## N_O in a-InGaZnO₄ (cooling rate 270 K/ps), O site with Ga–O = 1.88 Å, In–O = 2.08, 2.36 Å and Zn–O = 2.28 Å before defect formation
DD-PBE0 results
remark: a learned potential made the glass; not checked against measurements, and a related check on crystals missed; a single hole may be bound too weakly; one site in one model; includes a lasting rearrangement of the glass
effective correlation energy U: 0.15 eV

## O at an interstitial site in amorphous In-Ga oxide (In:Ga = 2:1 at. ratio), site forming a peroxide in charge state 0, one O bonded to Ga (1.88 Å) and In (2.39 Å), the other to Ga (1.90 Å) and In (2.23 Å)
HISS results
remark: a learned potential made the glass; not checked against measurements, and a related check on crystals missed; a single hole may be bound too weakly; one site in one model; a lower form of another sort isn't counted
effective correlation energy U: -1.49 eV

## interstitial H near the orthorhombic Hf₀.₅Zr₀.₅O₂(100)/amorphous SiO₂ interface, 4.1 Å into the orthorhombic Hf0.5Zr0.5O2 from interface 2, bonded to 1 O at charge +1, bonded to 1 Hf + 2 Zr at charge -1
HISS results
remark: one site in one model; the H stays a proton, with its electrons on the stack's own atoms; its depth differs with its charge; the same calculation in HSE06 missed its lab check
effective correlation energy U (charge 0): -3.52 eV

## self-trapped-hole peroxide center with net charge +2 in amorphous In-Ga mixed oxide ([In]:[Ga] = 1:2), on atoms within a few Å of an O site at the VBM, initially bonded to Ga (1.95 Å), In (2.14 Å) and In (2.23 Å)
HSE06 (relaxed in HSE06) results
remark: a learned potential made the glass; not checked against measurements, and a related check on crystals missed; one site in one model
effective correlation energy U: -0.50 eV